First-principles data

1. Ba2LuFeO6 [Fm-3m]: AM05 (remark: not the ground state) net moment 0.3 μB/atom
2. Co2FeSi [Fm-3m], +2.25% biaxial strain in the (001) plane, other dimensions held: r2SCAN+SOC net moment 1.5 μB/atom; vs observed: unstrained Co2FeSi (full Heusler, Fm-3m): saturation moment per atom = 1.48 μB